Simulation summary

Formula & Symmetry & System & Functional & Remark & Result \\
\hline
spinel Sn3N4 & Fd-3m & temperature: 300 & Boltzmann equation in the hybrid HSE06 & - & HSE06-BTE ⟨κl⟩ at 300 K 45.16 W/(m·K); smallest principal value of the HSE06 BTE lattice thermal conductivity tensor at 300 K 45.16 W/(m·K); lattice thermal conductivity anisotropy ratio κ_max/κ_min at 300 K (BTE, HSE06) 1.00; mode-averaged relative phonon linewidth ⟨Γ/ω⟩ (HSE06 + BTE, 300 K) 0.72 %; fractional contribution of the wave-like channel to κph at T = 300 K (BTE, HSE06 force constants) 1.53 % \\
MnSr2SbO6 & I4/m & temperature: 300 & Boltzmann equation in the hybrid HSE06 & without scattering by spins & HSE06-BTE ⟨κl⟩ at 300 K 3.73 W/(m·K); smallest principal value of the HSE06 BTE lattice thermal conductivity tensor at 300 K 3.21 W/(m·K); lattice thermal conductivity anisotropy ratio κ_max/κ_min at 300 K (BTE, HSE06) 1.24 \\
Mg3FeO4 & C2/m & temperature: 300 & Boltzmann equation in the hybrid HSE06 & without scattering by spins & HSE06-BTE ⟨κl⟩ at 300 K 18.18 W/(m·K); smallest principal value of the HSE06 BTE lattice thermal conductivity tensor at 300 K 15.57 W/(m·K); lattice thermal conductivity anisotropy ratio κ_max/κ_min at 300 K (BTE, HSE06) 1.36 \\
CdMgSe2 & P-4m2 & temperature: 300 & Boltzmann equation in the hybrid HSE06 & - & HSE06-BTE ⟨κl⟩ at 300 K 8.20 W/(m·K); smallest principal value of the HSE06 BTE lattice thermal conductivity tensor at 300 K 7.20 W/(m·K); lattice thermal conductivity anisotropy ratio κ_max/κ_min at 300 K (BTE, HSE06) 1.21; mode-averaged relative phonon linewidth ⟨Γ/ω⟩ (HSE06 + BTE, 300 K) 1.04 %; fractional contribution of the wave-like channel to κph at T = 300 K (BTE, HSE06 force constants) 0.65 % \\